Simulation summary

HSE06 gives H interstitial defect in the vicinity of the monoclinic ZrO2(001)/a-SiO2 interface (distance to interface 1 = 1.5 Å, in a-SiO2, CN(O) = 1 at q = +1, CN(Si) = 1 at q = -1) (remark: one site in one model; shallow levels aren't counted; includes a wider rearrangement of the stack; its depth differs with its charge) an equilibrium defect charge state for EF at the monoclinic ZrO2 VBM of 1 e and a thermodynamically stable charge q with EF at EC of monoclinic ZrO2 of -1 e.